{"compound": "hexagonal AlN (layered, basal planes fixed flat) with site occupancies of 2.08% Si (cation) and 2.08% C (anion)", "system": "cell and ions relaxed to zero stress, single Al47SiCN47 SQS cell", "method": "r2SCAN+rVV10", "remark": "not checked against measurements", "cell length a [Å]": 3.287, "unit-cell dimension along the c axis [Å]": 4.144}
{"compound": "h-BN-like GaN with 33.3% Lu substitution on the cation sublattice, layers constrained to be planar", "system": "epitaxial constraint: wurtzite-phase (0001), biaxial strain +1%, single quasirandom configuration, Ga32Lu16N48", "method": "r2SCAN+rVV10", "remark": "not checked against measurements", "cell length a [Å]": 3.391, "unit-cell dimension along the c axis [Å]": 4.916}
{"compound": "layered perovskite Sr4Ti3O10 (Ruddlesden-Popper) with 2 K in place of Sr and 2 Ta in place of Ti for every 2 formula units", "system": "lowest-energy configuration found, zero stress, SG C2, ideal RP-cell axes a ≤ b", "method": "r2SCAN+rVV10", "remark": "not checked against measurements; the Ruddlesden-Popper cell can't hold tilts that may lower it", "a-axis length [Å]": 3.907, "lattice parameter b [Å]": 3.907, "length of lattice vector c [Å]": 28.751, "cell volume per formula unit [Å^3]": 219.47, "⟨B–X–B⟩ angle (B = octahedral cation, X = bridging anion) [°]": 169.9}
{"compound": "perovskite-phase CaTiO3 with Na occupying 1 of the Ca sites and Nb occupying 1 of the Ti sites in 8 formula units", "system": "single stress-free SQS cell, P1, axes a_pc ≤ b_pc ≤ c_pc", "method": "r2SCAN+rVV10", "remark": "not checked against measurements", "a-axis length [Å]": 3.813, "lattice parameter b [Å]": 3.818, "length of lattice vector c [Å]": 3.830, "cell volume per formula unit [Å^3]": 55.76}
{"compound": "Be-Sn codoped zincblende AlN with 12.5% and 12.5% of the cations replaced, respectively", "system": "cell and ions relaxed to zero stress, single Al36Be6Sn6N48 SQS cell", "method": "DFT-LDA", "remark": "not checked against measurements", "cell length a [Å]": 4.365}
{"compound": "layered hexagonal (held flat) GaN with Li on 8.33% of the cation sites and Hf on 16.7% of the cation sites", "system": "stress-free, one quasi-random Ga36Hf8Li4N48 cell", "method": "GGA-PBEsol", "remark": "not checked against measurements", "cell length a [Å]": 3.403, "unit-cell dimension along the c axis [Å]": 4.602}
{"compound": "Be-substituted rocksalt MgO (4 Be_Mg per 16-f.u. cell)", "system": "one quasi-random cell, (001) film clamped to the lattice of TiN, space group P1, pseudocubic axes a ≤ b", "method": "r2SCAN+rVV10", "remark": "not checked against measurements; the film keeps a shear from its dopants' order", "a-axis length [Å]": 4.210, "lattice parameter b [Å]": 4.219, "length of lattice vector c [Å]": 4.131}
{"compound": "Mg-substituted polar orthorhombic Hf0.75Zr0.25O2 with Mg on 3.12% of cation sites and 1.56% of the O sites vacant to compensate it", "system": "cell and ions relaxed to zero stress, single Hf23Zr8MgO63 SQS cell", "method": "r2SCAN+rVV10", "remark": "not checked against measurements", "cell length a [Å]": 5.232, "lattice constant b [Å]": 5.026, "unit-cell dimension along the c axis [Å]": 5.064}